Simulation summary

otherwise H-passivated Si(001)-(2×1) surface, band of the antisymmetric deformation of SiH3 bonded to Ge (2 modes per cell) at the reacting site after the step SiH3CH3(g) → SiH3* + CH3* (at the two atoms of one dimer (bare Ge and bare Ge)), slab model with a cell area of 2.4 nm² / rev-vdW-DF2 (remark: the product may have lower forms) / harmonic band position averaged over modes with intensities as weights: 906 cm⁻¹